Simulation summary

Q: What does r2SCAN give for Ba3Ir2O9 [R-3m]?
A: The bulk modulus B is 104 GPa.